Simulation summary

The reaction O(surface) + 2 HBr(g) → 2 Br(surface) + H2O(g) on Br-substituted rutile TiO2(110) (initially bare, 1.7 O/nm² replaced, 2 Br per O) (1.15 nm² cell) was studied in RPA@PBEsol//r2SCAN+rVV10 (remark: not checked against measurements; a rebuilt layer, which a real surface needn't reach; sensitive to the slab's thickness), where its mean reaction energy (from zero up to this coverage) equals -1.12 eV.
The reaction H2O(g) → O(surface) + H2(g) on bare Cu(111) following oxygen adsorption, 6.1 × 10¹⁴ cm⁻² O added (0.66 nm² cell) was studied in r2SCAN+rVV10 (remark: this method missed its lab check), where its mean reaction energy (from zero up to this coverage) equals 0.70 eV.
Within r2SCAN+rVV10, the reaction S(g) → S(surface) on bare Al(111) following sulfur adsorption, 7.3 × 10¹⁴ cm⁻² S added (0.83 nm² cell) (remark: this method missed its lab check; a rebuilt layer, which a real surface needn't reach) is found to have a mean reaction energy (from zero up to this coverage) of -5.00 eV.
The reaction O(surface) + 2 HCl(g) → 2 Cl(surface) + H2O(g) on initially clean bixbyite In2O3(111) with 1.7 O atoms per nm² each replaced by 2 Cl (1.78 nm² cell) was studied in (RPA+rSE)@PBEsol//r2SCAN+rVV10 (remark: not checked against measurements), where its mean reaction energy (from zero up to this coverage) equals -2.70 eV.
Within RPA@PBEsol//r2SCAN+rVV10, the reaction O(surface) + 2 HF(g) → 2 F(surface) + H2O(g) on restructured clean β-Ga2O3(010) after O-to-F exchange of 7.3 O nm⁻² at 2 F per O removed (1.37 nm² cell) (remark: not checked against measurements; a rebuilt layer, which a real surface needn't reach) is found to have a mean reaction energy (from zero up to this coverage) of -1.75 eV.
Within HSE06//r2SCAN+rVV10, the reaction HCl(g) → HCl(surface, split or whole) on initially bare amorphous InGaZnO4, after adsorbing 0.9 HCl per nm² (1.16 nm² cell) (remark: not checked against measurements; one patch of a glass that a learned potential made) is found to have a mean reaction energy (from zero up to this coverage) of -2.36 eV.
The reaction S(g) → S(surface) on initially bare Mo(100), after adsorbing 1.3 S per nm² (0.79 nm² cell) was studied in r2SCAN+rVV10 (remark: this method missed its lab check; a rebuilt layer, which a real surface needn't reach; r2SCAN+rVV10's magnetism here may be an artefact), where its mean reaction energy (from zero up to this coverage) equals -6.84 eV.
Within RPBE//r2SCAN+rVV10, the reaction O(surface) + F2(g) → 2 F(surface) + 1/2 O2(g) on fluorinated ZrO2(-111) (monoclinic, rearranged, with F) following O → 2 F substitution at 2.3 sites/nm² (1.33 nm² cell) (remark: not checked against measurements; a rebuilt layer, which a real surface needn't reach) is found to have a mean reaction energy (from zero up to this coverage) of -4.14 eV.
Within (RPA+rSE)@PBEsol//r2SCAN+rVV10, the reaction HF(g) → HF(surface, split or whole) on surface formed by adsorbing HF on bare AlN(10-10) at an areal density of 9.7 nm⁻² (0.93 nm² cell) (remark: not checked against measurements; a rebuilt layer, which a real surface needn't reach) is found to have a mean reaction energy (from zero up to this coverage) of -2.73 eV.
Within RPBE//r2SCAN+rVV10, the reaction Cl(surface) + 1/2 F2(g) → F(surface) + 1/2 Cl2(g) on Si(100)-(2×1), with one Cl on each dimer atom, after replacing 6.8 Cl per nm² by F (1.18 nm² cell) (remark: r2SCAN+rVV10 missed its lab check on metals) is found to have a mean reaction energy (from zero up to this coverage) of -2.02 eV.
The reaction O(surface) + F2(g) → 2 F(surface) + 1/2 O2(g) on initially bare amorphous Al2O3, after replacing 9.9 O per nm² by 2 F each (1.11 nm² cell) was studied in rev-vdW-DF2//r2SCAN+rVV10 (remark: not checked against measurements; a rebuilt layer, which a real surface needn't reach; one patch of a glass that a learned potential made; the slab may be too thin), where its mean reaction energy (from zero up to this coverage) equals -4.66 eV.
Within r2SCAN+rVV10, the reaction 1/2 H2(g) → H(surface) on bare Ni(100) following hydrogen adsorption, 8.3 × 10¹⁴ cm⁻² H added (0.96 nm² cell) (remark: this method missed its lab check) is found to have a mean reaction energy (from zero up to this coverage) of -0.62 eV and a mean reaction energy (from 4.2 per nm² up to this coverage) of -0.62 eV.
The reaction N(surface) + 3 HF(g) → 3 F(surface) + NH3(g) on restructured clean β-Si3N4(0001) after N-to-F exchange of 4.0 N nm⁻² at 3 F per N removed (1.50 nm² cell) was studied in r2SCAN+rVV10 (remark: not checked against measurements; a rebuilt layer, which a real surface needn't reach; its edge-sharing tetrahedra may be unusually reactive), where its mean reaction energy (from zero up to this coverage) equals -6.79 eV and its mean reaction energy (from 2.7 per nm² up to this coverage) equals -5.10 eV.
Within RPBE//r2SCAN+rVV10, the reaction HCl(g) → HCl(surface, split or whole) on rearranged form of amorphous SiO2 with free OH, after adsorbing 4.1 HCl per nm² (1.45 nm² cell) (remark: not checked against measurements; a rebuilt layer, which a real surface needn't reach; its edge-sharing tetrahedra may be unusually reactive; one patch of a glass that a learned potential made) is found to have a mean reaction energy (from zero up to this coverage) of -0.60 eV and a mean reaction energy (from 2.8 per nm² up to this coverage) of -0.45 eV.
The reaction 1/2 O2(g) → O(surface) on initially bare Pt(111), after adsorbing 3.7 O per nm² (0.80 nm² cell) was studied in RPBE//r2SCAN+rVV10 (remark: r2SCAN+rVV10 missed its lab check; r2SCAN+rVV10's magnetism here may be an artefact), where its mean reaction energy (from zero up to this coverage) equals -0.80 eV and its mean reaction energy (from 1.2 per nm² up to this coverage) equals -0.80 eV.
Within HSE06//r2SCAN+rVV10, the reaction OH(surface) + HCl(g) → Cl(surface) + H2O(g) on OH-covered bixbyite-type Y2O3(111) with 3.1 nm⁻² bridge-bonded OH, after one-for-one Cl-for-OH exchange of 2.1 OH nm⁻² (1.94 nm² cell) (remark: not checked against measurements) is found to have a mean reaction energy (from zero up to this coverage) of -0.93 eV and a mean reaction energy (from 1.0 per nm² up to this coverage) of -0.76 eV.